First-principles data

| Crystal | Space group | Case | Theory | Remark | Result | measured |
|---|---|---|---|---|---|---|
| HfNb5 | Cmmm | - | PBEsol | - | calculated density 9.846 g cm⁻³; average nearest-neighbor distance ⟨d_NN⟩ 2.827 angstrom; length of lattice vector a 4.661 angstrom; lattice parameter b 9.953 angstrom; c 4.675 angstrom; average nearest-neighbor distance at the 8-coordinate Hf site 2.899 angstrom | - |
| monoclinic Rb2YSbTe4 | P2/m | - | r²SCAN | - | calculated density 4.903 g cm⁻³; average nearest-neighbor distance ⟨d_NN⟩ 3.246 angstrom; length of lattice vector a 7.878 angstrom; lattice parameter b 4.520 angstrom; c 8.870 angstrom; β (conventional cell) 107.0 deg | - |
| HfTiBS | P-3m1 | - | r²SCAN | - | calculated density 7.654 g cm⁻³; average nearest-neighbor distance ⟨d_NN⟩ 2.371 angstrom; length of lattice vector a 3.390 angstrom; c 11.74 angstrom; average nearest-neighbor distance at the 6-coordinate B site 2.309 angstrom | - |
| LiAgGeO3 | P212121 | - | HSE06 | - | calculated density 5.179 g cm⁻³; average nearest-neighbor distance ⟨d_NN⟩ 1.870 angstrom; length of lattice vector a 4.698 angstrom; lattice parameter b 6.331 angstrom; c 10.15 angstrom; average distance from Ag to its 2 nearest neighbors 2.314 angstrom | - |
| ZrTiAl6 | P4/mmm | - | r²SCAN | - | calculated density 3.839 g cm⁻³; average nearest-neighbor distance ⟨d_NN⟩ 2.808 angstrom; length of lattice vector a 4.022 angstrom; c 8.046 angstrom; average nearest-neighbor distance at the 12-coordinate Zr site 2.877 angstrom | - |
| orthorhombic Sc2HfP2 | Immm | - | r²SCAN | - | calculated density 5.323 g cm⁻³; average nearest-neighbor distance ⟨d_NN⟩ 2.563 angstrom; length of lattice vector a 3.655 angstrom; lattice parameter b 5.183 angstrom; c 10.88 angstrom; average nearest-neighbor distance at the 6-coordinate P site 2.573 angstrom | - |
| orthorhombic Al3InP3As | Pmm2 | - | r²SCAN | - | calculated density 3.384 g cm⁻³; average nearest-neighbor distance ⟨d_NN⟩ 2.398 angstrom; length of lattice vector a 3.978 angstrom; lattice parameter b 7.959 angstrom; c 5.636 angstrom; average nearest-neighbor distance at the 4-coordinate In site 2.541 angstrom | - |
| tetragonal ZrRuCu2 | P4/mmm | - | r²SCAN | - | calculated density 9.219 g cm⁻³; average nearest-neighbor distance ⟨d_NN⟩ 2.629 angstrom; length of lattice vector a 3.718 angstrom; c 4.161 angstrom; average nearest-neighbor distance at the 12-coordinate Cu site 2.737 angstrom | - |
| tetragonal BaP2 | I41/amd | - | r²SCAN | - | calculated density 4.394 g cm⁻³; average nearest-neighbor distance ⟨d_NN⟩ 2.630 angstrom; length of lattice vector a 4.008 angstrom; c 18.75 angstrom; average first-shell bond length around the P site 2.262 angstrom | - |
| Ba2CdSbO6 | Fm-3m | - | r²SCAN | - | calculated density 6.754 g cm⁻³; average nearest-neighbor distance ⟨d_NN⟩ 2.203 angstrom; length of lattice vector a 8.410 angstrom; average nearest-neighbor distance at the 6-coordinate Cd site 2.226 angstrom | - |
| MnFePtGa | F-43m | - | PBEsol | - | calculated density 12.19 g cm⁻³; average nearest-neighbor distance ⟨d_NN⟩ 2.552 angstrom; length of lattice vector a 5.893 angstrom; average nearest-neighbor distance at the 8-coordinate Pt site 2.552 angstrom | - |
| tetragonal InSe | I4/mmm | - | r²SCAN | - | calculated density 4.914 g cm⁻³; average nearest-neighbor distance ⟨d_NN⟩ 2.786 angstrom; length of lattice vector a 5.102 angstrom; c 10.06 angstrom; average nearest-neighbor distance at the 4-coordinate Se site 2.788 angstrom | InSe (phase not stated): density 5.55 g/cm³ |
| monoclinic Y6Ge3Se2S | C2/m | - | r²SCAN | - | calculated density 5.289 g cm⁻³; average nearest-neighbor distance ⟨d_NN⟩ 2.879 angstrom; length of lattice vector a 7.116 angstrom; lattice parameter b 12.32 angstrom; c 7.146 angstrom; β (conventional cell) 109.4 deg | - |
| tetragonal CoIrAg | I4mm | - | r²SCAN | - | calculated density 13.81 g cm⁻³; average nearest-neighbor distance ⟨d_NN⟩ 2.585 angstrom; length of lattice vector a 2.759 angstrom; c 11.34 angstrom; average nearest-neighbor distance at the 12-coordinate Ir site 2.719 angstrom | - |
| orthorhombic Ag4Cd2InGa | Cmmm | - | r²SCAN | - | calculated density 9.341 g cm⁻³; average nearest-neighbor distance ⟨d_NN⟩ 2.912 angstrom; length of lattice vector a 6.247 angstrom; c 6.236 angstrom; average nearest-neighbor distance at the 12-coordinate Cd site 2.990 angstrom | - |
| trigonal Zr2SnS3Se3 | P3m1 | - | r2SCAN+D3(BJ) | - | calculated density 4.851 g cm⁻³; average nearest-neighbor distance ⟨d_NN⟩ 2.622 angstrom; length of lattice vector a 3.724 angstrom; c 18.07 angstrom; average nearest-neighbor distance at the 6-coordinate Zr site 2.651 angstrom | - |
| tetragonal Nb3Cu2 | I4/mmm | - | r²SCAN | - | calculated density 8.613 g cm⁻³; average nearest-neighbor distance ⟨d_NN⟩ 2.679 angstrom; length of lattice vector a 3.285 angstrom; c 14.50 angstrom; average nearest-neighbor distance at the 14-coordinate Nb site 2.946 angstrom | - |
| rhombohedral WCl3 | R-3c | - | r²SCAN | doubtful: a missing or small moment may come from starting with too little spin, or none | calculated density 5.712 g cm⁻³; average nearest-neighbor distance ⟨d_NN⟩ 2.391 angstrom; length of lattice vector a 6.018 angstrom; c 16.14 angstrom; average nearest-neighbor distance at the 6-coordinate W site 2.391 angstrom | - |
| Zn3V2O8 | P-1 | at 15 GPa | r²SCAN | - | calculated density 5.389 g cm⁻³; average nearest-neighbor distance ⟨d_NN⟩ 1.761 angstrom; minimum distance from V to its nearest neighbors 1.673 angstrom; maximum first-shell bond length around vanadium 1.734 angstrom; volumetric change -17.88 % | Zn3V2O8 (Cmce) at ambient pressure: density 5000 kg/m³ |
| tetragonal LiAgZnBr4 | I-4 | - | HSE06 | - | calculated density 3.990 g cm⁻³; average nearest-neighbor distance ⟨d_NN⟩ 2.494 angstrom; length of lattice vector a 5.808 angstrom; c 12.33 angstrom; average distance from Ag to its 4 nearest neighbors 2.718 angstrom; average distance from Li to its 4 nearest neighbors 2.560 angstrom | - |
| CuPt-ordered GaSb0.5As0.5 | R3m | superlattice period 1 + 1 | r²SCAN | - | calculated density 5.410 g cm⁻³; average nearest-neighbor distance ⟨d_NN⟩ 2.508 angstrom; length of lattice vector a 4.177 angstrom; c 20.48 angstrom; average distance from As to its 4 nearest neighbors 2.511 angstrom; average distance from Sb to its 4 nearest neighbors 2.610 angstrom | - |
| cubic LuAgZn2 | Fm-3m | - | r²SCAN | - | calculated density 9.855 g cm⁻³; average nearest-neighbor distance ⟨d_NN⟩ 2.829 angstrom; length of lattice vector a 6.532 angstrom; average nearest-neighbor distance at the 8-coordinate Lu site 2.829 angstrom | - |
| CaMoS4 | I41/a | - | PBEsol | - | calculated density 3.164 g cm⁻³; average nearest-neighbor distance ⟨d_NN⟩ 2.311 angstrom; length of lattice vector a 6.110 angstrom; c 14.86 angstrom; average first-shell bond length around the S site 2.191 angstrom | - |
| rhombohedral BaCu3 | R-3m | - | r²SCAN | - | calculated density 6.382 g cm⁻³; average nearest-neighbor distance ⟨d_NN⟩ 2.619 angstrom; length of lattice vector a 4.238 angstrom; average first-shell bond length around the Cu site 2.548 angstrom | - |